trigonal ordered Mg$_{0.5}$Zn$_{0.5}$Se in P3m1, under biaxial strain of -1.5% in the (0001) plane, other dimensions fixed by DFT (PBE) => electron effective mass 0.14 m_e
B1 rubidium hydride by DFT (r2SCAN) => electron effective mass 0.48 m_e
tetragonal RbN$_3$ (rubidium azide) in P4/mmm, pressurized to 4 GPa by SCAN => electron effective mass 0.60 m_e
trigonal ScCuS$_2$ in P3m1, uniaxial strain ε = -0.8% along [0001] by rev-vdW-DF2 => electron effective mass 0.75 m_e
tetragonal TiSi$_3$C$_4$ in P-4m2, under biaxial strain of +2% in the (001) plane, other dimensions fixed by DFT (LDA) (remark: doubtful) => electron effective mass 0.39 m_e
zinc blende boron phosphide by DFT (LDA) => electron effective mass 0.31 m_e [expt.: electron mass 0.67 m_e (zincblende, 300 K)]
ZnGeN2 in R-3m by DFT (LDA) => electron effective mass 0.45 m_e
tetragonal MgZn$_2$SSe$_2$ in I-4m2 by DFT (PBE) => electron effective mass 0.15 m_e
AlAs (aluminum arsenide), uniaxial strain ε = +0.5% along [001] by DFT (LDA) (remark: doubtful) => electron effective mass 0.31 m_e [expt.: unstrained AlAs (F-43m): electron mass 0.71 m_e (density-of-states, X minimum)]
InAlN2 in R3m, +3% biaxial strain in the (0001) plane by r²SCAN+rVV10 => electron effective mass 0.14 m_e
cubic Na$_2$O (sodium oxide) in Fm-3m by PW91 => electron effective mass 0.33 m_e
LiScS2 in R-3m, at 2 GPa by MS2 => electron effective mass 0.52 m_e
cubic boron nitride, under biaxial strain of +2% in the (111) plane, other dimensions fixed by non-SCC DFTB (tight binding) => electron effective mass 0.54 m_e
tetragonal KMgP in P4/nmm by DFT (LDA) => electron effective mass 0.18 m_e
rutile germanium dioxide, pressurized to 3 GPa by DFT (PBEsol) => electron effective mass 0.24 m_e
rock salt strontium sulfide by optB88-vdW => electron effective mass 0.40 m_e